Crystal & Symmetry & System & Functional & Remark & Formation energy [eV] \\
\hline
ordered PtS$_{1.5}$Se$_{0.5}$ & Pm & neutral V$_{\mathrm{Pt}}$ (next to 5 S and 1 Se), 24-atom simulation cell, with respect to the elemental phases & PET-MAD-S 1.6+D3(BJ) (machine-learned potential) & doubtful: the cell, or its vacuum, may be too small for this result & 3.7 \\
ordered ZnS$_{0.25}$Te$_{0.75}$ & Amm2 & neutral Te$_{\mathrm{Zn}}$ (next to 1 S and 3 Te), 32-atom simulation cell, with respect to the elemental phases & r2SCAN & - & 2.9 \\
MnZnFe$_{4}$O$_{8}$ & F-43m & neutral F$_{\mathrm{i}}$, 28-atom simulation cell, with respect to the elemental phases & r2SCAN & doubtful & -1.0 \\
ZrTi2TaGe2 & P4mm & neutral Ti vacancy, 24-atom cell, from the pure elements & BEEF-vdW & doubtful: it includes the strain energy of another functional's geometry & 1.8 \\
LiZnCl3 & - & neutral Cl vacancy (4-fold site) in a sheet, 40-atom cell, from the pure elements & r2SCAN & - & 4.0 \\
LaPt2Zn4 & P42/mnm & neutral Ar interstitial, 28-atom cell, from the pure elements & PBEsol & - & 5.1 \\
MnPd$_{14}$Ga & P4/mmm & neutral Mn$_{\mathrm{Pd}}$ (site 3 of 5), 32-atom simulation cell, with respect to the elemental phases & r2SCAN & - & -1.3 \\
Mg4Pd3Au & R-3m & neutral Mg vacancy (14-fold site), 32-atom cell, from the pure elements & r2SCAN & - & 2.4 \\